Computed values

With HSE06, we obtain for NaAg2Fe5S9 (space group P21) a computed band gap of 1.27 eV.
Calculations on HfNi3 (space group Pm-3m) with PBEsol+DMFT at 600 K with a fixed double counting, paramagnetic yield an energy gap from paramagnetic DMFT of 0.0 eV, a mass enhancement m*/m from DFT+DMFT of 1.13, a γ per formula unit (DMFT) of 4.6 mJ/(mol K²), a maximum DMFT instantaneous local moment √⟨m_z²⟩ of 1.01 μB and a DMFT long-time local moment along one axis in the paramagnetic state, maximum over sites of 0.00 μB.
Calculations on Mg2HfSe4 (space group Cmmm, No. 65) with r²SCAN+rVV10 (remark: the crystal is unstable) yield a reaction energy for release of solid selenium of 1.73 eV per Se atom.
Calculations on a MnFePd2(1 1 0) slab (space group P4/mmm, No. 123) with r2SCAN yield a WF of 4.32 eV.
Calculations on MgSc2ZrO6 (space group Ibca) with r2SCAN yield a D_calc of 4.23 g/cc, an energy relative to competing phases of 11 meV per atom and an atomisation energy per atom of 6.88 eV atom⁻¹.
Calculations on Zn3InAlN4 (space group Pna21, No. 33) with r2SCAN yield an atomic volume of 12.1 A^3/atom.
Calculations on InAl3O6 (space group Pbcn, No. 60) with r2SCAN yield a D_calc of 4.75 g/cc, an energy relative to competing phases of 84 meV per atom and an atomisation energy per atom of 5.88 eV atom⁻¹.
With r²SCAN+U, we obtain for CoRuO2(BO3) (space group C2221) an atomic volume of 9.4 A^3/atom.